compound, space group, case, functional, remark, result
Pb2MgSSe2, Imm2, -, LDA, -, theoretical smallest direct gap 0.955 eV
In4Al2PSb5, P3m1, biaxially strained by +1.5% in the (0001) plane, r²SCAN, without LO-TO splitting, highest zone-center phonon 332 cm⁻¹
Ca2La4Pb2ON, I4/mmm, -, r²SCAN, without LO-TO splitting, highest zone-center phonon 333 cm⁻¹
ordered ZnSe0.5S0.5, P-4m2, -, B1WC, doubtful: it includes the strain energy of another functional's geometry, energy of mixing from ZnS and ZnSe in the F-43m structure 9.634 meV/atom
LaRh2Si2N, I4/mmm, -, PET-OMAD-S (machine-learned potential), -, elastic constant C44 63.78 GPa; Poisson's ratio (Hill average) 0.319; longitudinal speed of sound in a polycrystal 6.001 km/s; transverse speed of sound in a polycrystal 3.094 km/s; elastic Debye temperature 413.2 K
CsSnH, Ama2, sheared by +0.75% between the [010] and [100] axes, PET-MAD-S 1.6 (machine-learned potential), without LO-TO splitting, highest zone-center phonon 1593 cm⁻¹
MgHgBeS3, Imm2, -, HISS+SOC, -, theoretical band gap 3.02 eV
Ga5N2PSbAs, Cm, -, GGA-PBEsol, -, lowest optical phonon at the zone centre (negative if imaginary) 53.00 cm⁻¹
ordered Sc3Al0.5Ga0.5Si2, C2/m, "+1.6% biaxial strain in (001), no Poisson relaxation", GGA-PBEsol, -, theoretical band gap 0.00 eV
YRu2GeSi, I4mm, biaxially strained by +1% in the (001) plane, HSE, without LO-TO splitting, highest zone-center phonon 393 cm⁻¹
TaNi5, P-62m, uniaxial [0001] strain of -3%, GGA-PBEsol, -, lowest optical phonon at the zone centre (negative if imaginary) 152.6 cm⁻¹
ordered K0.5Na0.5PbBr3, R3, uniaxial [1-100] strain of +1.6%, GGA-PBEsol, without LO-TO splitting, highest zone-center phonon 145 cm⁻¹
CsZnInBr2Cl4, C2, -, PET-OMAD-S (machine-learned potential), -, transverse speed of sound in a polycrystal 1.234 km/s; elastic Debye temperature 129.8 K
Pb3Sn2S3Se2, R3m, -, rSCAN, doubtful: it includes the strain energy of another functional's geometry, formation energy -0.56 eV per atom
In2Ga5P4As3, Cm, -, MS0, -, theoretical band gap 1.06 eV
ordered CdS0.5Se0.25Te0.25, Amm2, -, r²SCAN, -, hole mass (harmonic mean over directions) 0.290 m_e
NbS2H, R3m, -, PET-MAD-S 1.6+D3(BJ) (machine-learned potential), -, lowest optical phonon at the zone centre (negative if imaginary) 242.1 cm⁻¹
cubic ZnTe, -, sheared by +1.5% between the [001] and [110] axes, PET-OMat-S+D3(BJ) (machine-learned potential), -, energy relative to the unstrained cell 0.539 meV/atom; shear stress 0.404 GPa
SrMn2Bi2, P-3m1, cell parameters taken from CaMn2Bi2, GGA-PBEsol, without LO-TO splitting, highest zone-center phonon 207 cm⁻¹
ordered In0.5Al0.25Ga0.25S, I-42m, -, r2SCAN+SOC, -, volume 22.9 Å³ per atom
Al4C2SSe, I-4, -, DD-PBE0, -, theoretical smallest direct gap 2.405 eV
AgCuF6, P312, sheared by +3.6% between the [11-20] and [1-100] axes, PET-OMat-S (machine-learned potential), -, energy relative to the unstrained cell 1.189 meV/atom; shear stress 0.828 GPa
zincblende BeSe, F-43m, biaxially strained by +1.5% in the (001) plane, r2SCAN-L, -, volume 17.5 Å³ per atom
InGaNSb, Pmn21, -, PET-OMat-S (machine-learned potential), doubtful: it relaxed to a cell whose proportions differ from the given one's by over 8%, volume 21.0 Å³ per atom